bcc Mo asymmetric Σ75 (3 -4 0)/(2 -11 10) GB, 52.2° misorientation, with interstitial N, stability rank 1 (of 147 sites, from the most stable down) by ML interatomic potential, 0.67 solute atoms per nm² of area by r²SCAN => minimum N-Mo distance 2.09 Å, Bader-analysis charge state of the nitrogen solute (negative = electrons gained) -1.55 e, Voronoi polyhedron volume of the N impurity 9.9 Å^3